## Al5 Co2 Rh3 in C2/m
SevenNet-0 (machine-learned potential) results
lowest optical phonon at the zone centre (negative if imaginary): 110.9 cm⁻¹

## ordered Sn0.125Si0.875C in Pm, neutral missing Si atom (site 5 of 7), pure-element reservoirs, 32-atom supercell
r²SCAN results
defect formation energy: 6.66 eV

## sodium bismuth sulfide in R-3m, (11-20) slab, film thickness 16.3 Å
HSE06@PBE results
electron affinity: 3.03 eV

## I6 Zn1 Zr1 in R3, neutral H in an interstitial position, supercell size: 32 atoms
PBE+D3(BJ) results
net spin moment of the cell: 1.001 μB
largest spin moment on one atom: 0.227 μB

## O4 Ti1 W1 in Cmmm, (010) slab, film thickness 13.9 Å
PBE results
work function: 4.78 eV

## Cd2HgSe3 in P3m1, neutral Cd-on-Hg antisite, 24-atom cell, from the pure elements
PBEsol results
defect formation energy: -0.72 eV

## Cu3Au-type PdCu3, (111) slab, film thickness 4.3 Å
PW91 results
density of states within about 0.2 eV of the Fermi level: 0.403 states/eV per atom

## Al6 Cu1 Pt2 in P-3m1, (10-10) slab, film thickness 7.2 Å
PBE results
work function: 4.37 eV